First-principles data

At the harmonic transition-state theory on RPBE//rev-vdW-DF2 level, the reaction Ru(EtCp)(dmpd)* → Ru(EtCp)* + dmpd* on Ru(0001) precovered with 0.6 (EtCp) per nm² (1.59 nm² cell, dmpd: 2,4-dimethylpentadienyl) (remark: only an estimate, as no saddle converged; may be too fast, as any rise to the separated fragments isn't counted; the reactant is unbound in this method, so this means little) shows a log10(k1/s⁻¹), forward step, T = 200 °C of 2.2, a log10(k1/s⁻¹), forward step, T = 300 °C of 4.4 and a log10(k1/s⁻¹), forward step, T = 400 °C of 6.0.
According to harmonic transition-state theory on RPBE//rev-vdW-DF2, the elementary step CH3CH2CHCH2* + * → CH3CHCHCH2* + H* on Ir(211) has a log10(k1/s⁻¹), forward step, T = 200 °C of 11.6, a log10(k1/s⁻¹), forward step, T = 300 °C of 11.8, a log10(k1/s⁻¹), forward step, T = 400 °C of 11.9, a base-10 logarithm of the per-site reverse rate constant in s⁻¹ at 300 °C and unit coverages of 4.1 and a log10 of the reaction probability per gas-surface collision at 300 °C of 0.0.
At the harmonic transition-state theory on rev-vdW-DF2 level, the cleavage of the N,N'-dimethylacetamidinate ligand from CuO(Me-amd) adsorbed on Cu(111) (both fragments remaining adsorbed) (Me-amd: N,N'-dimethylacetamidinate) (remark: this method missed its lab check on barriers) shows a log10(k1/s⁻¹), forward step, T = 200 °C of 4.4, a log10(k1/s⁻¹), forward step, T = 300 °C of 5.9, a log10(k1/s⁻¹), forward step, T = 400 °C of 6.9 and a base-10 logarithm of the per-site reverse rate constant in s⁻¹ at 300 °C and unit coverages of 11.5.
According to harmonic transition-state theory on RPBE//rev-vdW-DF2, the elementary step BBB* + * → B2* + B* on Mo(110) (remark: a much lower path may exist) has a log10(k1/s⁻¹), forward step, T = 200 °C of 0.3, a log10(k1/s⁻¹), forward step, T = 300 °C of 2.5, a log10(k1/s⁻¹), forward step, T = 400 °C of 4.1 and a base-10 logarithm of the per-site reverse rate constant in s⁻¹ at 300 °C and unit coverages of 8.3.
According to harmonic transition-state theory on rev-vdW-DF2, the reaction Rh(CH2CHCH2)(CO)2* + O* → Rh(CO)2* + CH2CH(CH2)O* on Rh(211) (remark: this method missed its lab check on barriers; a lower path, on which other bonds change too, may exist) has a log10 of the forward reaction rate per site in s⁻¹ at unit coverages and 200 °C of -12.8, a log10 of the forward reaction rate per site in s⁻¹ at unit coverages and 300 °C of -8.4, a log10 of the forward reaction rate per site in s⁻¹ at unit coverages and 400 °C of -5.3 and a base-10 logarithm of the per-site reverse rate constant in s⁻¹ at 300 °C and unit coverages of 1.6.
At the harmonic transition-state theory on RPBE//rev-vdW-DF2 level, the reaction COOH* → CO* + OH* on Mo/Si-terminated tetragonal MoSi2(110) shows a log10(k1/s⁻¹), forward step, T = 200 °C of 8.5, a log10(k1/s⁻¹), forward step, T = 300 °C of 9.4, a log10(k1/s⁻¹), forward step, T = 400 °C of 10.1 and a base-10 logarithm of the per-site reverse rate constant in s⁻¹ at 300 °C and unit coverages of -3.0.